{"formula": "RuSi", "sg": "Pm-3m", "case": "vacancy-assisted Ag migration, Ru-site substitutional–vacancy pair, vacancy also on the Ru site", "xc": "PBEsol on r2SCAN geometries", "remark": "the same calculation in r2SCAN missed its lab check; may not be converged with the cell's size; an upper bound", "E_a for diffusion at constant c_v [eV]": 3.43}
{"formula": "cation-codoped polar orthorhombic ZrO2 containing Ge (6.25% of cation sites) and Ti (6.25% of cation sites)", "case": "0 GPa, Zr28Ge2Ti2O64 quasirandom supercell, single configuration, single domain, 1-axis on the long axis, 3-axis on the polarization vector as defined from cubic fluorite", "xc": "r2SCAN meta-GGA", "remark": "not checked against measurements; the polar phase is strongly distorted", "C11 [GPa]": 235, "C22 [GPa]": 377, "C33 [GPa]": 366, "C23 [GPa]": 139, "C13 [GPa]": 66, "C12 [GPa]": 114}